{"compound": "monoclinic Zn2SbPI2", "space_group": "Pm", "method": "PBE0", "remark": "doubtful: it includes the strain energy of another functional's geometry", "enthalpy of mixing ΔH_mix from the Cmcm end members ZnSbI and ZnPI [meV atom⁻¹]": 7.674}